Computed values

ordered InSb0.75P0.25 (space group P-43m, no. 215) by PBE+D3 => energy relative to the composition-weighted average of InP and InSb in their F-43m forms 32.60 meV per atom